According to GGA-PBEsol, a Li_Mg center in BaMg2Ge2 in I4/mmm (1 in every 10 substituted) has a N(E) within ~0.4 eV of E_F of 0.323 states/eV per atom.

At the BEEF-vdW level, an Ag_Nb center in L12 NbIr3 (x_Ag = 12.5%) shows a N(E) within ~0.4 eV of E_F of 0.627 states/eV per atom.

According to GGA-PBEsol, TiIr3 in P63/mmc has a N(E) within ~0.4 eV of E_F of 0.836 states/eV per atom.

According to HSE12s, a Nb_Zr center in ZrTa2AlC2 in P63/mmc (1 in every 8 substituted) has a N(E) within ~0.4 eV of E_F of 0.249 states/eV per atom.

According to GGA-PBEsol, a Fe_Ir center in TiTaIr2Co4 in P4mm (1 in every 8 substituted) has a N(E) within ~0.4 eV of E_F of 1.066 states/eV per atom, a DOS spin polarization near E_F of -1.82 %, a total spin moment per cell of 1.272 Bohr magnetons and a maximum site-projected spin moment of 1.549 Bohr magnetons.

According to EV93, a neutral P interstitial in SrPd3P in C2/m (30-atom cell) has a N(E) within ~0.4 eV of E_F of 0.358 states/eV per atom.

At the GGA-PBEsol level, Pt4Ni in C2/m (remark: doubtful: the average over energy may be far from the value at the Fermi level itself, and can even change the other way) shows a N(E) within ~0.4 eV of E_F of 1.453 states/eV per atom.

At the GGA-PBEsol level, Ta8Nb4Si4C15P in P3m1 shows a N(E) within ~0.4 eV of E_F of 0.389 states/eV per atom.

According to HSE, a Fe_Nb center in rock-salt columbium carbide in Fm-3m (1 in every 27 substituted) has a N(E) within ~0.4 eV of E_F of 0.274 states/eV per atom, a DOS spin polarization near E_F of -4.06 %, a total spin moment per cell of 4.258 Bohr magnetons and a maximum site-projected spin moment of 3.636 Bohr magnetons.

At the r²SCAN-L level, Ni3N (trinickel nitride) in P6322 shows a N(E) within ~0.4 eV of E_F of 0.710 states/eV per atom.

At the r²SCAN+D3(BJ) level, a neutral Ta_W center (site 3 of 3) in Ta2W3MoN6 in Cm (36-atom host supercell) shows a N(E) within ~0.4 eV of E_F of 0.434 states/eV per atom.

At the HSE level, a neutral v_Nb center in Nb2CSe2 in P-3m1 (35-atom host supercell) shows a N(E) within ~0.4 eV of E_F of 0.250 states/eV per atom.

According to HSE, Ca substituting for Ba (site 1 of 2) in Ba3LaTe4 in Cmmm (1 in 12) has a N(E) within ~0.4 eV of E_F of 0.295 states/eV per atom.

At the LDA level, a neutral Nb interstitial in Nb10Si7 in P-31m (34-atom cell) (remark: doubtful: the average over energy may be far from the value at the Fermi level itself, and can even change the other way) shows a N(E) within ~0.4 eV of E_F of 0.525 states/eV per atom.

According to HSE, a Pd_Au center in Y3Au2Al3 in P31m (1 in every 6 substituted) has a N(E) within ~0.4 eV of E_F of 0.472 states/eV per atom.

According to HSE, In substituting for V in B2 VRu in Pm-3m (6.25% In) has a N(E) within ~0.4 eV of E_F of 0.857 states/eV per atom.

According to r²SCAN, a Mn_Cu center (5-fold site) in Sr2MgCu3As4 in C222 (1 in every 9 substituted) has a N(E) within ~0.4 eV of E_F of 0.144 states/eV per atom, a total spin moment per cell of 4.305 Bohr magnetons and a maximum site-projected spin moment of 3.837 Bohr magnetons.

At the mBEEF level, W substituting for Cu in SrCuO2 in Cmcm (1 in 8) shows a N(E) within ~0.4 eV of E_F of 0.192 states/eV per atom.

According to r²SCAN, a neutral v_Ge center (next to 2 Ta and 8 Ti) in Ti4TaGe3 in I4/mcm (32-atom host supercell) has a N(E) within ~0.4 eV of E_F of 0.824 states/eV per atom.

At the HSE12 level, a neutral In vacancy (next to 12 Cu and 4 In) in Cu8In3Sn in Cm (36-atom cell) shows a N(E) within ~0.4 eV of E_F of 0.226 states/eV per atom.

According to SOGGA11, a neutral v_Y center (15-fold site) in Y5Sb3 in P63/mcm (32-atom host supercell) has a N(E) within ~0.4 eV of E_F of 0.829 states/eV per atom.

At the HSE level, Ti3MnFe2 in P4/mmm shows a N(E) within ~0.4 eV of E_F of 0.276 states/eV per atom, a DOS spin polarization near E_F of -47.27 % and a maximum site-projected spin moment of 1.207 Bohr magnetons.

At the GGA-PBEsol level, a neutral v_In center (site 1 of 2) in MnPt12In3 in P4/mmm (32-atom host supercell) shows a N(E) within ~0.4 eV of E_F of 0.791 states/eV per atom, a DOS spin polarization near E_F of 11.27 %, a total spin moment per cell of 7.762 Bohr magnetons and a maximum site-projected spin moment of 3.705 Bohr magnetons.

According to r²SCAN+D3(BJ)-ATM, Pt4S4Se3Te in Pm has a N(E) within ~0.4 eV of E_F of 0.168 states/eV per atom.

According to r²SCAN, a Mn_Co center in Ta2CrCo3 in R-3m (1 in every 12 substituted) has a N(E) within ~0.4 eV of E_F of 1.125 states/eV per atom.

According to r²SCAN, Au substituting for In in Ag9ZnIn2 in P4/mmm (1 in 4) has a N(E) within ~0.4 eV of E_F of 0.274 states/eV per atom.

At the GFN1-xTB (tight binding) level, a neutral Si vacancy in Ge5Si2C in Cmm2 (32-atom cell) shows a N(E) within ~0.4 eV of E_F of 0.420 states/eV per atom.

At the HSE03 level, a neutral v_Ga center in Sc4Ru2NiGa in R-3m (32-atom host supercell) shows a N(E) within ~0.4 eV of E_F of 0.441 states/eV per atom.

At the mBEEF level, a Sb_Pt center (11-fold site) in Pt2Si (diplatinum silicide) in P31m (1 in every 18 substituted) shows a N(E) within ~0.4 eV of E_F of 0.195 states/eV per atom.

According to rSCAN, a neutral Al_Pt center (next to 1 Al, 2 Ge, 4 Pt and 4 Sc) in Sc2Pt4AlGe in Amm2 (24-atom host supercell) has a N(E) within ~0.4 eV of E_F of 0.330 states/eV per atom.

According to r²SCAN, a neutral v_W center (6-fold site) in Nb2WAlC2 in P3m1 (48-atom host supercell) has a N(E) within ~0.4 eV of E_F of 0.331 states/eV per atom.

According to GGA-PBEsol, a neutral v_Ag center in Mg2NiAg in Fm-3m (32-atom host supercell) has a N(E) within ~0.4 eV of E_F of 0.428 states/eV per atom.